First-principles data

Within vdW-DF-cx, Sn2CaSrO6 (space group P4/mmm, #123) is found to have a formation energy per atom of -2.26 eV atom⁻¹.
Hf3Sb2S3 (space group P-62m, #189) was studied in MACE-MPA-0 (machine-learned potential), where its atomic volume equals 22.5 Å³ per atom.
An ultrathin sheet of ReTaS2Se2 was studied in GGA-PBEsol, where its mean nearest-neighbor separation equals 2.432 Å, its out-of-plane distance between the outermost atoms equals 3.453 Å, its a equals 3.234 Å, its unit cell dimension b equals 5.583 Å and its average nearest-neighbor distance at the 6-coordinate Re site equals 2.451 Å.
Ga2Co3Ir2Fe3 (space group P4mm, #99) was studied in DFT-LDA, where its net magnetic moment μ equals 1.35 μB/atom.
Within GGA-PBEsol, auricupride (Cu3Au) (remark: doubtful) is found to have an average Fermi velocity of 8.677 10⁵ m/s.
hexagonal close-packed Ir ((0001) in-plane biaxial strain of -2%) was studied in SevenNet-0 (machine-learned potential), where its elastic strain energy equals 13.99 meV/atom and its mean in-plane stress σ∥ (positive = tensile) equals -8.266 GPa.
Within EAM (force field), PtCo3Fe2 (space group Cmmm, #65) ((001) in-plane biaxial strain of -3%) is found to have an elastic strain energy of 9.825 meV/atom and a mean in-plane stress σ∥ (positive = tensile) of -4.014 GPa.
Mo3W2VC6 (space group P3m1, #156) was studied in revTPSS, where its calculated energy band gap equals 0.00 eV.